Task: estimate the r2SCAN result for Sr<sub>3</sub>Cu<sub>2</sub>P<sub>4</sub> (C2/m, #12).
Answer: cell volume per atom 21.6 Å3/atom

Q: What does r2SCAN+rVV10 give for Tl<sub>2</sub>CaCdCl<sub>6</sub> (P4mm, #99)?
A: The cell volume per atom is 28.8 Å3/atom.

Q: What does r2SCAN give for YPd<sub>5</sub>P<sub>2</sub> (Immm, #71)?
A: The cell volume per atom is 16.2 Å3/atom.

Task: estimate the r2SCAN result for Zr2CoBi (P21/m).
Answer: cell volume per atom 21.0 Å3/atom

Q: What does r2SCAN give for YRuPd2Ga4 (R-3m)?
A: The cell volume per atom is 16.7 Å3/atom.

Q: What does r2SCAN give for AgPd(BF<sub>4</sub>)<sub>2</sub> (C2/m, #12)?
A: The cell volume per atom is 14.2 Å3/atom.

Task: estimate the r2SCAN result for CdGa<sub>2</sub>SiO<sub>6</sub> (C2/c, #15).
Answer: cell volume per atom 12.3 Å3/atom

Task: estimate the r2SCAN result for CsK<sub>3</sub>Zn<sub>2</sub>H<sub>8</sub> (P-3m1, #164).
Answer: cell volume per atom 19.8 Å3/atom

Task: estimate the r2SCAN+U result for MnAl<sub>2</sub>AsO<sub>8</sub> (Cmmm, #65).
Answer: cell volume per atom 9.1 Å3/atom

Q: What does r2SCAN+rVV10 give for C18H22Cl4N6O4Pt (P-1)?
A: The cell volume per atom is 10.3 Å3/atom.

Q: What does r2SCAN give for Nb<sub>4</sub>SnC<sub>2</sub>N (P-6m2, #187)?
A: The cell volume per atom is 13.6 Å3/atom.

Q: What does r2SCAN give for Nb6C3N (R3)?
A: The cell volume per atom is 12.9 Å3/atom.